r²SCAN run on SiO2 on Si0.75Ge0.25(001) strained to Si, Si dangling bond (backed by two Si and one Ge, a centre of the Pb family) with added S near the interface, 0.9 Å into the Si0.75Ge0.25 from interface 1 (remark: one site in one model; shallow levels aren't counted; a lower structure may be missing) finished: stable charge across the gap of Si0.75Ge0.25 = -1 e
r²SCAN+rVV10 run on clean (101̄0) face of GaN, reaction NH3(g) → NH2* + H* (dissociative adsorption; NH2 goes to the Sc atom and H to the N atom) at two bonded surface atoms (bare Sc and bare N), cell cross-section 1.32 nm² parallel to the surface finished: N-Sc distance at the transition state (a bond that the reaction forms) = 2.17 Å, H-N distance at the transition state (a bond that the reaction forms) = 1.34 Å, N-H distance at the transition state (a bond that the reaction breaks) = 1.32 Å, lower bound on the transition state's imaginary frequency = 1371 cm-1
HISS run on arsenic on the gallium site near the HfO₂/GaAs(110) interface, 4.9 Å deep in GaAs at the lower interface 2, GaAs(110)/HfO₂, 4 As neighbours (remark: one site in one model; one charge is only metastable; the same calculation in HSE06 missed its lab check) finished: transition level above valence band of GaAs (0/-1) = 1.79 eV
binary-encounter-Bethe (BEB) theory on G0W0 levels//ωB97X-D3(BJ) run on gaseous Ga(OEt), name: ethoxogallium (remark: not checked against measurements) finished: total electron-impact ionization cross section at 70 eV = 11.0 Å², total electron-impact ionization cross section at 100 eV = 10.8 Å², total electron-impact ionization cross section at 200 eV = 8.92 Å², total electron-impact ionization cross section at 500 eV = 5.53 Å², total electron-impact ionization cross section at 1000 eV = 3.47 Å²
PBE0-D3(BJ)/SMD//B3LYP-D4 run on acid-promoted hydrolysis of the Si–C linkage in SiF₃–CH₂CH₂SiH₃ (model compound for SiC or SiCO) with aqueous H₃O⁺, 3 additional explicit water molecules, 1 M etchant, associative mechanism (remark: this method missed its lab check; probably too high, as the hydronium must stay beside the bond) finished: Gibbs energy of the reactant complex relative to the separated reactants (25 °C) = 36.9 kJ/mol, Gibbs energy of the intermediate relative to the separated reactants (adduct, 25 °C) = 67.1 kJ/mol, Gibbs energy of the second transition state relative to the separated reactants (Si-O forms, Si-C breaks and 2 H transfers, 25 °C) = 175.3 kJ/mol, Gibbs energy of the product complex relative to the separated reactants (25 °C) = -33.2 kJ/mol
rev-vdW-DF2 run on clean iridium (111) surface, ordered monolayer of the thiol C7H8S (R-SH → RS* + ½ H2, R = benzyl), packing density 3.93 molecules/nm², 2 per supercell finished: mean number of bonds to the surface = 3 per molecule, mean bond length from the molecule's S to the surface's Ir = 2.53 Å
r²SCAN run on SiC (carborundum) (space group F4̄3m), N substituting for C at the C core of a 90° Shockley partial, Burgers vector 1/6⟨112⟩, line along ⟨110⟩, glide plane (111), core structure: glide set, with the double-period reconstruction, one defect per 12.3 Å of line finished: distance from N to its nearest atom (in the bulk, charge +1) = 1.91 Å, Löwdin charge of N (in the bulk, charge +1) = -0.86 e
ωB97M(2) with measured sublimation enthalpies and rev-vdW-DF2's formation energy of the solid run on MoCl₅(g) + 9/4 Si₂H₆(g) → MoSi₂(s) + 5/2 SiCl₂(g) + 27/4 H₂(g) (remark: the same calculation in ωB97M-V missed its lab check) finished: reaction enthalpy at 298 K = -2.99 eV
HISS run on an O vacancy with added 2 H near the interface of amorphous La2O3 on amorphous SiO2, 0.5 Å into the amorphous La2O3 from interface 1 (remark: one site in one model; a nearby site is lower; a lower state of another sort isn't counted; includes a wider rearrangement of the stack; a lower structure may be missing; the passivant doesn't stay bonded at the defect; an unsure charge correction; not checked against measurements) finished: passivation reaction energy (negative if exothermic) exchanging atoms with H2 molecules (Fermi level at mid-gap of amorphous La2O3) = -2.13 eV
rev-vdW-DF2 run on low-cristobalite SiO₂(101) (single-silanol coverage: 4.9 nm⁻²), band of the bend of OH bonded to Si (the higher in wavenumber of 2 such; one mode per cell) at the reacting site after the step Ru(chd)(CO)3 → Ru(chd)(CO)2* + CO (chd = 1,3-cyclohexadiene), cell covering 1.6 square nanometres (remark: not checked against measurements; the product may have lower forms) finished: infrared intensity (per cell, field normal to the surface) = 1.5 km/mol
r²SCAN+rVV10 run on tetragonal (P4mm) PbZr₀.₅Ti₀.₅O₃(001) sandwiched between short-circuited Al(001) electrodes, 16 cation planes thick, ending in (Zr,Ti)O2 below and PbO above, ordered alloy, fcc Al strained to fit the film, abrupt single-domain model, polarized toward the top interface, planes counted from the interface that the polarization points away from (remark: not checked against measurements; an electrode reconstructed) finished: out-of-plane polar cation-anion offset in cation plane 7 = 0.39 Å, out-of-plane polar cation-anion offset in cation plane 8 = 0.54 Å, out-of-plane polar cation-anion offset in cation plane 9 = 0.39 Å, out-of-plane polar cation-anion offset in cation plane 10 = 0.54 Å, out-of-plane polar cation-anion offset in cation plane 11 = 0.39 Å, out-of-plane polar cation-anion offset in cation plane 12 = 0.53 Å
r²SCAN run on GaAs (gallium(III) arsenide), Tc-on-Ga substitution, charge state 0 finished: Bader charge of As (mean over 4 atoms 2.4 Å from the defect's centre) = -0.55 e, Bader charge of Ga (mean over 11 atoms 4.0 Å from the defect's centre) = 0.65 e
HSE06 run on P-site vacancy close to the HfO₂/InP(001) interface (In-terminated substrate), 4.9 Å into the InP from interface 2, the lower cation-terminated (001) face of InP against HfO2, at a site bonded to 4 In (remark: one site in one model) finished: net spin moment (charge state 0) = 1 μB, shortest distance across the vacancy, In-In (charge state 0) = 3.17 Å, largest Hirshfeld spin of one atom, on In (charge state 0) = 0.22 μB
r²SCAN+rVV10 run on Si(110) covered with hydrogen except at the reacting site, band of the antisymmetric B-H stretch of BH2 bonded to two Ge (one mode per cell) at the reacting site after the step B2H6(g) → BH3* + BH3(g) (at two bonded surface atoms (bare Ge and bare Ge)), cell covering 1.3 square nanometres (remark: not checked against measurements; the product may have lower forms) finished: infrared intensity (per cell, field normal to the surface) = 1.4 km/mol
r²SCAN + T-matrix and Boltzmann transport run on ZnInGaO₄ (IGZO) (space group R3m), P-on-O substitution, 1 × 10²⁰ cm⁻³ defects of charge -1 on oxygen sites surrounded by 3 Ga and 1 Zn, ordered structural model, phonon scattering by carriers ignored (remark: this method missed its lab check on dopants that give free carriers; the real, disordered material conducts heat much less well) finished: mean phonon-defect scattering rate from the mass change alone (1.5 THz) = 0.024 ns⁻¹
rev-vdW-DF2//r²SCAN+rVV10 run on LiF(100) surface, reaction Li* + PEt3(g) → Li(PEt3)* at a top Li atom (originally bonded to 5 F), simulation cell with a 1.18 nm² cross-section parallel to the surface (remark: not checked against measurements) finished: reaction energy of the ligand's uptake = -0.46 eV